Relaxed structures from a DFT study of the reaction O-ZrI3* + NH3 → O-ZrI2(NH2)* + HI (co-reactant's ligand exchange; following O-H* + ZrI4 → O-ZrI3* + HI; the grafted Zr is bonded to one O and one OH of the surface) on α-cristobalite SiO2(101) with 4.9 single silanols per nm²

They can include metastable forms, forms that only their symmetry keeps from distorting, and reference structures, such as a clean host or a free molecule. Many lattices were held, and may come from another functional. Learned potentials proposed many of the starting structures, and made any amorphous part.

A slab (18 H, 3 I, 1 N, 64 O, 32 Si and 1 Zr atoms), relaxed in r2SCAN+rVV10 with the first 40 atoms held:
119
Lattice="12.8567 0 0 -2.0524 12.6918 0 0 0 25" pbc="T T F"
H 7.08 2.814 6
H 3.353 5.987 6
H -0.375 9.16 6
H 8.755 12.333 6
H 1.73 0.184 6.474
H 10.859 3.357 6.474
H 7.132 6.53 6.474
H 3.405 9.703 6.474
O 5.86 1.102 7.332
O 2.133 4.275 7.332
O 11.262 7.448 7.332
O 7.535 10.621 7.332
Si 6.589 2.542 7.355
Si 2.862 5.715 7.355
Si -0.866 8.888 7.355
Si 8.264 12.061 7.355
Si 2.254 0.295 7.843
O 9.267 0.518 7.774
Si 11.383 3.467 7.843
O 5.539 3.691 7.774
Si 7.656 6.64 7.843
O 1.812 6.864 7.774
Si 3.929 9.813 7.843
O 10.941 10.037 7.774
O 0 2.816 7.898
O 9.129 5.989 7.898
O 5.402 9.162 7.898
O 1.675 12.335 7.898
Si 5.232 0.017 8.345
O 2.383 1.84 8.29
Si 1.505 3.19 8.345
O 11.512 5.013 8.29
Si 10.634 6.363 8.345
O 7.785 8.186 8.29
Si 6.907 9.536 8.345
O 4.058 11.358 8.29
O 7.806 2.577 8.414
O 4.078 5.75 8.414
O 0.351 8.923 8.414
O 9.481 12.096 8.414
Si 1.648 8.062 8.848
Si 9.107 1.721 8.851
O 10.408 2.677 8.866
Si 5.377 4.892 8.851
O 6.68 5.849 8.865
O 2.951 9.02 8.868
Si 10.785 11.239 8.853
O -0.773 12.198 8.865
O 5.24 0.669 9.825
O 1.535 3.844 9.814
O 10.64 7.012 9.824
O 6.908 10.163 9.834
O 5.184 4.3 10.341
O 1.43 7.447 10.323
O 8.934 1.143 10.353
O 10.628 10.665 10.357
O 0.087 2.171 11.221
O 1.761 11.69 11.237
Si 4.574 0.428 11.273
Si 0.865 3.593 11.254
O 9.213 5.349 11.257
Si 9.998 6.763 11.281
O 5.459 8.525 11.305
Si 6.265 9.923 11.293
O -0.165 4.79 11.585
O 8.977 7.966 11.647
O 5.259 11.146 11.642
O 3.566 1.627 11.651
Si 1.946 7.639 11.844
Si 9.441 1.371 11.877
Si 5.689 4.519 11.865
Si -1.73 10.889 11.885
O 3.412 7.001 12.042
O 10.903 0.742 12.127
O 7.154 3.879 12.08
O 9.553 2.933 12.25
O 5.827 6.086 12.219
O 2.096 9.211 12.185
O -0.269 10.257 12.152
O -1.611 12.455 12.251
O 5.756 0.439 12.387
Si 12.451 1.132 12.37
O 2.025 3.619 12.375
Si 8.684 4.292 12.375
O 11.173 6.786 12.389
Si 4.936 7.424 12.389
O 7.454 9.96 12.391
Si 1.295 10.602 12.352
Si -0.377 5.903 12.747
Si 8.797 9.135 12.749
Si 5.049 12.322 12.724
O 8.384 0.593 12.834
Si 3.351 2.785 12.777
O 4.641 3.757 12.835
O 0.905 6.889 12.829
O 10.057 10.131 12.833
O -0.186 1.822 13.828
O 1.703 11.215 13.793
O 8.822 4.951 13.851
O 5.182 7.962 13.885
H 0.699 1.74 14.213
O 2.984 2.153 14.221
H 9.715 5.047 14.209
O -0.718 5.177 14.16
O 4.754 11.651 14.214
H -0.371 4.288 14.306
H 8.017 7.766 14.347
O 8.633 8.506 14.258
H 4.553 8.525 14.397
H 5.564 11.476 14.748
H 3.685 1.901 14.843
H 8.075 9.75 15.319
Zr 2.743 11.229 15.436
N 3.862 9.534 15.801
H 4.844 9.612 16.066
I 7.522 11.041 16.219
H 3.446 8.805 16.374
I 5.438 1.021 16.561
I 0.695 10.529 17.125

A slab (18 H, 3 I, 1 N, 64 O, 32 Si and 1 Zr atoms), relaxed in r2SCAN+rVV10 with the first 40 atoms held:
119
Lattice="12.8567 0 0 -2.0524 12.6918 0 0 0 25" pbc="T T F"
H 7.08 2.814 6
H 3.353 5.987 6
H -0.375 9.16 6
H 8.755 12.333 6
H 1.73 0.184 6.474
H 10.859 3.357 6.474
H 7.132 6.53 6.474
H 3.405 9.703 6.474
O 5.86 1.102 7.332
O 2.133 4.275 7.332
O 11.262 7.448 7.332
O 7.535 10.621 7.332
Si 6.589 2.542 7.355
Si 2.862 5.715 7.355
Si -0.866 8.888 7.355
Si 8.264 12.061 7.355
Si 2.254 0.295 7.843
O 9.267 0.518 7.774
Si 11.383 3.467 7.843
O 5.539 3.691 7.774
Si 7.656 6.64 7.843
O 1.812 6.864 7.774
Si 3.929 9.813 7.843
O 10.941 10.037 7.774
O 0 2.816 7.898
O 9.129 5.989 7.898
O 5.402 9.162 7.898
O 1.675 12.335 7.898
Si 5.232 0.017 8.345
O 2.383 1.84 8.29
Si 1.505 3.19 8.345
O 11.512 5.013 8.29
Si 10.634 6.363 8.345
O 7.785 8.186 8.29
Si 6.907 9.536 8.345
O 4.058 11.358 8.29
O 7.806 2.577 8.414
O 4.078 5.75 8.414
O 0.351 8.923 8.414
O 9.481 12.096 8.414
Si 1.65 8.065 8.845
Si 9.107 1.72 8.856
O 10.408 2.676 8.865
Si 5.378 4.89 8.852
O 6.678 5.85 8.865
O 2.954 9.02 8.869
Si 10.785 11.238 8.861
O -0.774 12.199 8.863
O 5.213 0.667 9.824
O 1.515 3.869 9.8
O 10.652 7.012 9.822
O 6.925 10.175 9.825
O 5.188 4.297 10.344
O 1.44 7.462 10.329
O 8.926 1.157 10.363
O 10.646 10.667 10.369
O 0.062 2.215 11.222
Si 0.831 3.641 11.235
O 9.162 5.392 11.248
Si 4.547 0.475 11.281
Si 9.966 6.8 11.263
O 5.433 8.577 11.281
Si 6.249 9.976 11.271
O 1.7 11.755 11.301
O 3.559 1.701 11.63
O -0.196 4.849 11.551
O 8.968 8.03 11.579
O 5.246 11.211 11.563
Si 9.408 1.398 11.895
Si 5.659 4.545 11.875
Si 1.914 7.696 11.854
Si 11.087 10.91 11.917
O 7.125 3.933 12.146
O 3.383 7.08 12.111
O 10.876 0.798 12.164
O 5.793 6.126 12.179
O 2.04 9.266 12.201
O -1.665 12.486 12.248
O 9.509 2.967 12.255
O 1.999 3.709 12.341
O -0.306 10.313 12.257
O 5.743 0.485 12.375
Si 12.429 1.179 12.381
Si 8.665 4.338 12.385
O 11.123 6.818 12.398
Si 4.929 7.471 12.354
O 7.405 10.001 12.401
Si 1.263 10.671 12.429
Si -0.416 5.94 12.731
Si 8.734 9.136 12.747
Si 5.017 12.335 12.702
O 8.353 0.605 12.847
Si 3.3 2.844 12.763
O 4.593 3.816 12.848
O 0.859 6.945 12.832
O 10 10.14 12.839
O -0.173 1.884 13.825
O 8.888 5.023 13.845
O 5.07 8.06 13.865
O 1.725 11.238 13.872
O -0.741 5.195 14.139
O 4.679 11.553 14.123
H 0.737 1.84 14.167
O 2.843 2.207 14.176
H 9.782 4.954 14.211
H 5.95 8.2 14.242
O 8.379 8.403 14.153
H -0.373 4.313 14.281
H 8.75 7.529 14.323
H 5.405 11.305 14.726
H 3.512 1.857 14.798
H 3.458 8.529 14.789
H 1.797 8.575 14.787
N 2.631 8.889 15.278
Zr 2.752 11.228 15.553
I 5.356 1.226 16.237
H 2.627 8.452 16.196
I 5.015 10.279 17.087
I 0.668 10.939 17.31

A slab (18 H, 3 I, 1 N, 64 O, 32 Si and 1 Zr atoms), relaxed in r2SCAN+rVV10 with the first 40 atoms held:
119
Lattice="12.8567 0 0 -2.0524 12.6918 0 0 0 25" pbc="T T F"
H 7.08 2.814 6
H 3.353 5.987 6
H -0.375 9.16 6
H 8.755 12.333 6
H 1.73 0.184 6.474
H 10.859 3.357 6.474
H 7.132 6.53 6.474
H 3.405 9.703 6.474
O 5.86 1.102 7.332
O 2.133 4.275 7.332
O 11.262 7.448 7.332
O 7.535 10.621 7.332
Si 6.589 2.542 7.355
Si 2.862 5.715 7.355
Si -0.866 8.888 7.355
Si 8.264 12.061 7.355
Si 2.254 0.295 7.843
O 9.267 0.518 7.774
Si 11.383 3.467 7.843
O 5.539 3.691 7.774
Si 7.656 6.64 7.843
O 1.812 6.864 7.774
Si 3.929 9.813 7.843
O 10.941 10.037 7.774
O 0 2.816 7.898
O 9.129 5.989 7.898
O 5.402 9.162 7.898
O 1.675 12.335 7.898
Si 5.232 0.017 8.345
O 2.383 1.84 8.29
Si 1.505 3.19 8.345
O 11.512 5.013 8.29
Si 10.634 6.363 8.345
O 7.785 8.186 8.29
Si 6.907 9.536 8.345
O 4.058 11.358 8.29
O 7.806 2.577 8.414
O 4.078 5.75 8.414
O 0.351 8.923 8.414
O 9.481 12.096 8.414
Si 9.105 1.721 8.845
Si 5.381 4.891 8.85
O 10.41 2.673 8.865
O 6.679 5.852 8.864
Si 1.651 8.065 8.852
O 2.953 9.022 8.869
Si 10.774 11.238 8.85
O -0.77 12.184 8.869
O 5.243 0.625 9.845
O 1.558 3.819 9.828
O 10.69 7.016 9.817
O 6.911 10.177 9.829
O 8.898 1.141 10.335
O 5.217 4.29 10.339
O 1.461 7.482 10.349
O 10.515 10.676 10.342
O 0.19 2.09 11.241
O 9.277 5.303 11.195
Si 4.65 0.396 11.328
Si 0.934 3.527 11.284
Si 10.045 6.726 11.262
O 5.516 8.507 11.285
Si 6.308 9.919 11.302
O 1.838 11.654 11.355
O -0.122 4.703 11.625
O 9.009 7.906 11.623
O 3.629 1.584 11.702
O 5.299 11.112 11.711
Si 9.48 1.344 11.831
Si 5.748 4.501 11.856
Si 1.965 7.632 11.878
O -0.305 10.154 11.896
Si 11.075 10.811 11.852
O 10.938 0.675 11.963
O 7.223 3.882 12.078
O 3.449 7.032 12.077
O 9.633 2.904 12.219
O 5.865 6.072 12.209
Si 12.462 1.055 12.346
Si 8.768 4.263 12.335
O 2.063 9.191 12.318
Si 1.191 10.55 12.336
O -1.623 12.353 12.316
O 5.85 0.439 12.414
O 2.101 3.579 12.4
O 11.212 6.728 12.381
Si 4.989 7.417 12.365
O 7.505 9.927 12.384
O 8.452 0.605 12.832
Si 3.43 2.755 12.816
O 4.717 3.738 12.834
Si -0.344 5.84 12.758
O 0.945 6.819 12.833
Si 8.795 9.034 12.768
O 10.092 10 12.847
Si 5.134 12.298 12.795
O -0.272 1.801 13.784
O 8.976 4.948 13.8
O 5.117 8.016 13.873
O 1.197 11.136 13.855
H 9.878 4.903 14.152
O -0.708 5.131 14.177
H 6.015 8.17 14.197
O 8.423 8.328 14.185
O 3.144 2.16 14.29
H -0.334 4.253 14.331
H 8.78 7.448 14.349
O 4.962 11.615 14.264
H 0.151 1.315 14.51
H 3.863 1.854 14.852
H 2.99 8.855 15.007
H 3.855 10.239 15.037
H 4.803 12.217 15.006
N 3.13 9.712 15.538
Zr 1.142 10.956 15.747
H 3.536 9.423 16.425
I -1.161 12.367 16.439
I 0.134 8.489 16.453
I 4.958 0.116 16.949

A slab (18 H, 3 I, 1 N, 64 O, 32 Si and 1 Zr atoms), relaxed in r2SCAN+rVV10 with the first 40 atoms held:
119
Lattice="12.8567 0 0 -2.0524 12.6918 0 0 0 25" pbc="T T F"
H 7.08 2.814 6
H 3.353 5.987 6
H -0.375 9.16 6
H 8.755 12.333 6
H 1.73 0.184 6.474
H 10.859 3.357 6.474
H 7.132 6.53 6.474
H 3.405 9.703 6.474
O 5.86 1.102 7.332
O 2.133 4.275 7.332
O 11.262 7.448 7.332
O 7.535 10.621 7.332
Si 6.589 2.542 7.355
Si 2.862 5.715 7.355
Si -0.866 8.888 7.355
Si 8.264 12.061 7.355
Si 2.254 0.295 7.843
O 9.267 0.518 7.774
Si 11.383 3.467 7.843
O 5.539 3.691 7.774
Si 7.656 6.64 7.843
O 1.812 6.864 7.774
Si 3.929 9.813 7.843
O 10.941 10.037 7.774
O 0 2.816 7.898
O 9.129 5.989 7.898
O 5.402 9.162 7.898
O 1.675 12.335 7.898
Si 5.232 0.017 8.345
O 2.383 1.84 8.29
Si 1.505 3.19 8.345
O 11.512 5.013 8.29
Si 10.634 6.363 8.345
O 7.785 8.186 8.29
Si 6.907 9.536 8.345
O 4.058 11.358 8.29
O 7.806 2.577 8.414
O 4.078 5.75 8.414
O 0.351 8.923 8.414
O 9.481 12.096 8.414
Si 1.646 8.064 8.846
Si 9.105 1.717 8.86
O 10.408 2.672 8.867
Si 5.378 4.895 8.858
O 6.683 5.846 8.866
O 2.955 9.016 8.869
Si 10.785 11.238 8.856
O -0.774 12.199 8.863
O 5.216 0.658 9.831
O 1.521 3.849 9.81
O 10.639 6.992 9.83
O 6.99 10.176 9.82
O 1.395 7.475 10.326
O 8.904 1.147 10.366
O 5.178 4.364 10.374
O 10.637 10.662 10.358
O 0.052 2.168 11.201
Si 0.828 3.591 11.236
O 5.526 8.461 11.151
Si 6.315 9.874 11.244
Si 4.567 0.413 11.287
O 9.227 5.302 11.27
Si 9.986 6.738 11.281
O 1.706 11.701 11.267
O 5.254 11.058 11.548
O -0.199 4.789 11.567
O 8.959 7.936 11.629
O 3.594 1.632 11.692
Si 1.902 7.67 11.848
Si 9.375 1.322 11.91
Si 5.639 4.568 11.918
Si 11.082 10.888 11.903
O 3.384 7.044 11.993
O 10.863 0.751 12.142
O 7.106 3.95 12.152
O 2.045 9.237 12.216
O -0.313 10.277 12.223
O 9.434 2.876 12.338
O 5.75 6.127 12.348
Si 4.901 7.496 12.292
O -1.661 12.461 12.258
O 5.775 0.354 12.368
Si 12.411 1.142 12.364
O 1.989 3.622 12.351
Si 8.657 4.291 12.413
O 11.155 6.781 12.397
O 7.42 9.884 12.417
Si 1.249 10.631 12.402
Si -0.397 5.893 12.742
Si 5.027 12.171 12.691
O 8.359 0.447 12.84
Si 3.308 2.799 12.789
O 0.889 6.875 12.823
Si 8.779 9.065 12.788
O 9.997 10.126 12.819
O 4.58 3.793 12.861
O 5.03 8.387 13.661
O -0.211 1.86 13.809
O 1.673 11.267 13.84
O 8.856 4.997 13.868
H 4.907 10.307 13.918
O -0.732 5.146 14.147
O 4.678 11.256 14.061
H 0.686 1.797 14.175
O 2.871 2.193 14.228
H 9.763 5.028 14.205
O 8.66 8.391 14.25
H -0.401 4.247 14.265
H 8.453 7.45 14.291
H 4.421 8.159 14.392
H 3.571 1.916 14.842
Zr 2.741 11.434 15.457
I 5.895 1.396 15.689
I 2.564 8.609 15.944
H 5.033 10.158 16.832
H 5.266 11.792 16.925
N 4.571 11.051 16.981
I 0.792 12.025 17.298
H 4.216 11.038 17.934

A slab (18 H, 3 I, 1 N, 64 O, 32 Si and 1 Zr atoms), relaxed in r2SCAN+rVV10 with the first 40 atoms held:
119
Lattice="12.8567 0 0 -2.0524 12.6918 0 0 0 25" pbc="T T F"
H 7.08 2.814 6
H 3.353 5.987 6
H -0.375 9.16 6
H 8.755 12.333 6
H 1.73 0.184 6.474
H 10.859 3.357 6.474
H 7.132 6.53 6.474
H 3.405 9.703 6.474
O 5.86 1.102 7.332
O 2.133 4.275 7.332
O 11.262 7.448 7.332
O 7.535 10.621 7.332
Si 6.589 2.542 7.355
Si 2.862 5.715 7.355
Si -0.866 8.888 7.355
Si 8.264 12.061 7.355
Si 2.254 0.294 7.843
O 9.266 0.518 7.774
Si 11.383 3.467 7.843
O 5.539 3.691 7.774
Si 7.656 6.64 7.843
O 1.812 6.864 7.774
Si 3.929 9.813 7.843
O 10.942 10.037 7.774
O 0 2.816 7.898
O 9.129 5.989 7.898
O 5.402 9.162 7.898
O 1.675 12.335 7.898
Si 5.232 0.017 8.345
O 2.383 1.84 8.29
Si 1.505 3.19 8.345
O 11.512 5.013 8.29
Si 10.634 6.363 8.345
O 7.785 8.186 8.29
Si 6.907 9.536 8.345
O 4.058 11.358 8.29
O 7.806 2.577 8.414
O 4.078 5.75 8.414
O 0.351 8.923 8.414
O 9.48 12.096 8.414
Si 1.65 8.065 8.845
Si 9.107 1.719 8.855
O 10.408 2.676 8.866
Si 5.378 4.89 8.853
O 6.678 5.85 8.866
O 2.953 9.02 8.869
Si 10.785 11.238 8.859
O -0.775 12.2 8.863
O 5.217 0.669 9.823
O 1.514 3.87 9.8
O 10.644 7.009 9.825
O 6.925 10.181 9.823
O 5.19 4.297 10.344
O 1.443 7.465 10.331
O 8.926 1.146 10.358
O 10.65 10.661 10.366
O 0.05 2.23 11.228
Si 0.83 3.65 11.237
Si 4.549 0.48 11.279
O 9.163 5.401 11.272
Si 9.967 6.808 11.273
O 5.443 8.575 11.279
Si 6.249 9.98 11.269
O 1.701 11.761 11.298
O 3.561 1.706 11.627
O -0.188 4.866 11.553
O 8.975 8.042 11.593
O 5.239 11.208 11.565
Si 9.41 1.389 11.889
Si 5.664 4.542 11.876
Si 1.923 7.704 11.853
Si -1.761 10.916 11.91
O 7.128 3.927 12.144
O 3.391 7.085 12.112
O 10.878 0.787 12.158
O 9.514 2.96 12.235
O 5.799 6.124 12.179
O 2.051 9.274 12.198
O -1.651 12.495 12.225
O 2 3.712 12.342
O -0.3 10.315 12.256
O 5.743 0.488 12.375
Si 12.429 1.179 12.376
Si 8.669 4.328 12.392
O 11.13 6.831 12.403
Si 4.938 7.47 12.353
O 7.406 10.014 12.397
Si 1.269 10.676 12.426
Si -0.407 5.955 12.734
Si 8.738 9.159 12.75
Si 5.015 12.336 12.701
O 8.355 0.601 12.845
Si 3.302 2.847 12.761
O 4.596 3.817 12.849
O 0.869 6.959 12.837
O 10.007 10.158 12.838
O -0.175 1.862 13.83
O 8.888 4.973 13.867
O 5.086 8.061 13.863
O 1.728 11.244 13.87
O -0.731 5.215 14.145
O 4.678 11.559 14.126
H 0.734 1.819 14.171
O 2.846 2.206 14.173
H 9.782 4.911 14.23
H 5.968 8.183 14.242
O 8.37 8.453 14.165
H -0.329 4.354 14.312
H 8.849 7.664 14.437
H 5.406 11.309 14.725
H 3.516 1.864 14.797
H 3.477 8.54 14.784
H 1.816 8.574 14.795
N 2.651 8.897 15.279
Zr 2.753 11.237 15.552
I 5.35 1.235 16.236
H 2.659 8.463 16.198
I 5.009 10.302 17.106
I 0.666 10.925 17.305

A slab (17 H, 2 I, 1 N, 64 O, 32 Si and 1 Zr atoms), relaxed in r2SCAN+rVV10 with the first 40 atoms held:
117
Lattice="12.8567 0 0 -2.0524 12.6918 0 0 0 25" pbc="T T F"
H 7.08 2.814 6
H 3.353 5.987 6
H -0.375 9.16 6
H 8.755 12.333 6
H 1.73 0.184 6.474
H 10.859 3.357 6.474
H 7.132 6.53 6.474
H 3.405 9.703 6.474
O 5.86 1.102 7.332
O 2.133 4.275 7.332
O 11.262 7.448 7.332
O 7.535 10.621 7.332
Si 6.589 2.542 7.355
Si 2.862 5.715 7.355
Si -0.866 8.888 7.355
Si 8.264 12.061 7.355
Si 2.254 0.295 7.843
O 9.267 0.518 7.774
Si 11.383 3.467 7.843
O 5.539 3.691 7.774
Si 7.656 6.64 7.843
O 1.812 6.864 7.774
Si 3.929 9.813 7.843
O 10.941 10.037 7.774
O 0 2.816 7.898
O 9.129 5.989 7.898
O 5.402 9.162 7.898
O 1.675 12.335 7.898
Si 5.232 0.017 8.345
O 2.383 1.84 8.29
Si 1.505 3.19 8.345
O 11.512 5.013 8.29
Si 10.634 6.363 8.345
O 7.785 8.186 8.29
Si 6.907 9.536 8.345
O 4.058 11.358 8.29
O 7.806 2.577 8.414
O 4.078 5.75 8.414
O 0.351 8.923 8.414
O 9.481 12.096 8.414
Si 1.647 8.062 8.846
Si 9.107 1.719 8.854
O 10.408 2.675 8.866
Si 5.378 4.894 8.853
O 6.681 5.848 8.866
O 2.952 9.018 8.869
Si 10.783 11.239 8.852
O -0.773 12.196 8.864
O 5.245 0.661 9.828
O 1.533 3.839 9.817
O 10.641 7.003 9.826
O 6.933 10.17 9.831
O 1.414 7.449 10.319
O 8.925 1.14 10.356
O 5.183 4.33 10.354
O 10.615 10.662 10.35
O 0.077 2.166 11.221
O 5.506 8.482 11.233
Si 4.573 0.425 11.273
Si 0.857 3.586 11.254
O 9.219 5.34 11.272
Si 9.995 6.764 11.284
Si 6.299 9.891 11.285
O 1.762 11.687 11.251
O 3.571 1.628 11.64
O -0.169 4.787 11.582
O 8.979 7.969 11.636
O 5.26 11.089 11.641
Si 1.928 7.642 11.838
Si 9.423 1.352 11.885
Si 5.669 4.526 11.888
Si -1.751 10.88 11.881
O 3.4 7.001 12.012
O 10.891 0.741 12.134
O 7.139 3.9 12.106
O -0.286 10.247 12.128
O 2.082 9.211 12.185
O -1.62 12.449 12.244
O 9.514 2.912 12.274
O 5.785 6.085 12.303
Si 4.918 7.448 12.335
O 5.763 0.429 12.385
Si 12.443 1.125 12.37
O 2.015 3.614 12.379
Si 8.677 4.292 12.389
O 11.174 6.784 12.389
O 7.446 9.918 12.417
Si 1.271 10.596 12.351
Si -0.382 5.896 12.747
Si 5.037 12.269 12.709
O 8.367 0.548 12.833
Si 3.333 2.769 12.783
O 4.627 3.743 12.841
O 0.905 6.879 12.83
Si 8.803 9.099 12.795
O 10.043 10.131 12.83
O 5.092 8.244 13.741
O -0.186 1.815 13.828
O 1.634 11.195 13.81
O 8.821 4.944 13.869
H 0.696 1.716 14.216
O 2.994 2.121 14.218
H 9.718 5.072 14.208
O -0.723 5.166 14.158
O 4.656 11.593 14.186
H -0.378 4.277 14.3
O 8.705 8.449 14.268
H 8.158 7.666 14.378
H 4.599 8.014 14.537
H 5.172 10.817 14.459
H 3.741 1.701 14.722
H 5.949 1.365 15.073
Zr 2.578 11.652 15.436
N 5.16 0.953 15.561
H 5.015 1.468 16.425
I 3.878 9.572 16.792
I 0.466 11.959 17.15

A slab (17 H, 2 I, 1 N, 64 O, 32 Si and 1 Zr atoms), relaxed in r2SCAN+rVV10 with the first 40 atoms held:
117
Lattice="12.8567 0 0 -2.0524 12.6918 0 0 0 25" pbc="T T F"
H 7.08 2.814 6
H 3.353 5.987 6
H -0.375 9.16 6
H 8.755 12.333 6
H 1.73 0.184 6.474
H 10.859 3.357 6.474
H 7.132 6.53 6.474
H 3.405 9.703 6.474
O 5.86 1.102 7.332
O 2.133 4.275 7.332
O 11.262 7.448 7.332
O 7.535 10.621 7.332
Si 6.589 2.542 7.355
Si 2.862 5.715 7.355
Si -0.866 8.888 7.355
Si 8.264 12.061 7.355
Si 2.254 0.295 7.843
O 9.267 0.518 7.774
Si 11.383 3.467 7.843
O 5.539 3.691 7.774
Si 7.656 6.64 7.843
O 1.812 6.864 7.774
Si 3.929 9.813 7.843
O 10.941 10.037 7.774
O 0 2.816 7.898
O 9.129 5.989 7.898
O 5.402 9.162 7.898
O 1.675 12.335 7.898
Si 5.232 0.017 8.345
O 2.383 1.84 8.29
Si 1.505 3.19 8.345
O 11.512 5.013 8.29
Si 10.634 6.363 8.345
O 7.785 8.186 8.29
Si 6.907 9.536 8.345
O 4.058 11.358 8.29
O 7.806 2.577 8.414
O 4.078 5.75 8.414
O 0.351 8.923 8.414
O 9.481 12.096 8.414
Si 1.645 8.063 8.846
Si 9.106 1.719 8.858
O 10.409 2.674 8.866
Si 5.378 4.895 8.856
O 6.683 5.847 8.865
O 2.953 9.016 8.869
Si 10.783 11.238 8.852
O -0.773 12.196 8.864
O 5.232 0.65 9.836
O 1.529 3.84 9.816
O 10.649 7.003 9.824
O 6.967 10.166 9.827
O 1.398 7.457 10.321
O 10.61 10.658 10.348
O 8.918 1.152 10.364
O 5.182 4.359 10.37
O 0.074 2.151 11.209
Si 0.847 3.575 11.247
O 9.232 5.314 11.247
O 5.499 8.48 11.196
Si 4.575 0.403 11.288
Si 9.994 6.747 11.273
Si 6.305 9.885 11.265
O 1.733 11.681 11.263
O -0.182 4.77 11.584
O 8.966 7.942 11.622
O 5.27 11.09 11.579
O 3.587 1.616 11.677
Si 1.911 7.645 11.841
Si 9.397 1.344 11.903
Si 5.658 4.562 11.908
Si 11.08 10.869 11.885
O 3.388 7.012 11.995
O 10.876 0.75 12.143
O 7.128 3.945 12.13
O -0.312 10.239 12.148
O 2.055 9.21 12.209
O 9.477 2.901 12.314
O 5.762 6.118 12.345
Si 4.897 7.483 12.321
O -1.647 12.437 12.255
O 5.761 0.373 12.399
Si 12.428 1.123 12.366
O 2.005 3.595 12.371
Si 8.675 4.302 12.394
O 11.166 6.777 12.386
O 7.43 9.889 12.42
Si 1.244 10.596 12.371
Si -0.393 5.885 12.744
Si 5.041 12.215 12.709
O 8.359 0.509 12.837
Si 3.338 2.78 12.786
O 0.897 6.862 12.829
Si 8.783 9.062 12.789
O 10.012 10.114 12.824
O 4.609 3.773 12.852
O 5.025 8.351 13.694
O -0.187 1.824 13.819
O 8.863 5.012 13.847
O 1.596 11.204 13.831
H 5.014 10.473 14.138
O 4.689 11.394 14.113
H 0.715 1.779 14.169
O 2.96 2.152 14.233
H 9.764 5.032 14.201
O -0.742 5.155 14.155
O 8.672 8.38 14.246
H -0.402 4.262 14.293
H 8.453 7.442 14.289
H 4.599 8.081 14.52
H 3.667 2.003 14.884
Zr 2.633 11.654 15.406
I 5.933 1.427 15.999
H 0.085 11.812 16.275
N 1.03 12.074 16.536
I 3.517 9.347 16.703
H 1.009 12.532 17.44

A slab (17 H, 2 I, 1 N, 64 O, 32 Si and 1 Zr atoms), relaxed in r2SCAN+rVV10 with the first 40 atoms held:
117
Lattice="12.8567 0 0 -2.0524 12.6918 0 0 0 25" pbc="T T F"
H 7.08 2.814 6
H 3.353 5.987 6
H -0.375 9.16 6
H 8.755 12.333 6
H 1.73 0.184 6.474
H 10.859 3.357 6.474
H 7.132 6.53 6.474
H 3.405 9.703 6.474
O 5.86 1.102 7.332
O 2.133 4.275 7.332
O 11.262 7.448 7.332
O 7.535 10.621 7.332
Si 6.589 2.542 7.355
Si 2.862 5.715 7.355
Si -0.866 8.888 7.355
Si 8.264 12.061 7.355
Si 2.254 0.295 7.843
O 9.267 0.518 7.774
Si 11.383 3.467 7.843
O 5.539 3.691 7.774
Si 7.656 6.64 7.843
O 1.812 6.864 7.774
Si 3.929 9.813 7.843
O 10.941 10.037 7.774
O 0 2.816 7.898
O 9.129 5.989 7.898
O 5.402 9.162 7.898
O 1.675 12.335 7.898
Si 5.232 0.017 8.345
O 2.383 1.84 8.29
Si 1.505 3.19 8.345
O 11.512 5.013 8.29
Si 10.634 6.363 8.345
O 7.785 8.186 8.29
Si 6.907 9.536 8.345
O 4.058 11.358 8.29
O 7.806 2.577 8.414
O 4.078 5.75 8.414
O 0.351 8.923 8.414
O 9.481 12.096 8.414
Si 1.646 8.064 8.846
Si 9.103 1.717 8.856
O 10.409 2.669 8.868
Si 5.38 4.896 8.854
O 6.684 5.848 8.865
O 2.954 9.015 8.868
Si 10.782 11.238 8.852
O -0.776 12.199 8.865
O 5.249 0.684 9.815
O 1.524 3.795 9.841
O 10.654 7.004 9.824
O 6.962 10.164 9.829
O 1.407 7.467 10.326
O 10.607 10.653 10.345
O 8.887 1.142 10.355
O 5.192 4.363 10.367
O 5.531 8.463 11.222
O 1.749 11.675 11.163
Si 4.579 0.401 11.252
O 0.046 2.183 11.323
Si 0.875 3.575 11.299
O 9.296 5.283 11.256
Si 10.018 6.736 11.279
Si 6.323 9.876 11.277
O 3.572 1.598 11.648
O -0.115 4.805 11.624
O 8.964 7.906 11.636
O 5.277 11.067 11.608
Si 1.935 7.678 11.839
Si 9.382 1.307 11.89
Si 5.687 4.548 11.9
Si 11.099 10.847 11.878
O 3.402 7.018 11.991
O 10.85 0.667 12.085
O 7.165 3.942 12.101
O -0.28 10.244 12.108
O 2.096 9.244 12.19
O 9.501 2.86 12.313
Si 4.912 7.467 12.337
Si 1.274 10.632 12.321
O -1.661 12.415 12.267
O 5.765 0.375 12.357
Si 12.385 1.078 12.384
O 2.04 3.572 12.42
Si 8.714 4.272 12.389
O 5.769 6.098 12.366
O 11.192 6.793 12.387
O 7.463 9.886 12.417
Si 5.02 12.206 12.718
Si 3.383 2.743 12.785
O 4.659 3.728 12.835
Si -0.354 5.932 12.765
O 0.924 6.921 12.848
Si 8.804 9.042 12.792
O 10.05 10.069 12.82
O 8.345 0.499 12.851
O 5.027 8.325 13.722
O 1.632 11.319 13.729
O -0.244 1.751 13.857
O 8.885 4.961 13.853
H 4.946 10.47 14.149
O 4.658 11.402 14.131
H 9.787 5.032 14.195
O -0.715 5.228 14.187
O 3.272 2.108 14.271
H 8.384 7.468 14.321
O 8.689 8.379 14.258
H -0.24 4.426 14.429
H 4.591 8.038 14.534
H 12.532 1.173 14.623
H 2.448 1.706 14.57
H 5.145 1.748 15.402
Zr 2.598 11.796 15.368
N 5.596 0.861 15.595
H 6.557 1.002 15.885
I 0.223 12.351 16.745
I 3.511 9.578 16.78
